{"formula": "α-cristobalite SiO2(101) with 4.9 single silanols per nm²", "case": "reaction O-SiH2(NHtBu)* + iPrOH → O-SiH2(OiPr)* + tBuNH2 (co-reactant's ligand exchange; following O-H* + SiH2(NHtBu)2 → O-SiH2(NHtBu)* + tBuNH2; the grafted Si is bonded to one O of the surface), 1.63 nm² cell", "xc": "transition-state theory on HSE06-D3(BJ)//r²SCAN+rVV10", "remark": "r2SCAN+rVV10 missed its lab check on barriers; a higher saddle may lie on the way", "log10 of the first-order rate constant in s⁻¹ for barrier crossing from the adsorbed state at 100 °C": 1.3, "log10 of the first-order rate constant in s⁻¹ for barrier crossing from the adsorbed state at 200 °C": 3.6, "log10 of the first-order rate constant in s⁻¹ for barrier crossing from the adsorbed state at 300 °C": 5.0, "log10 of the first-order rate constant in s⁻¹ for barrier crossing from the adsorbed state at 400 °C": 6.1}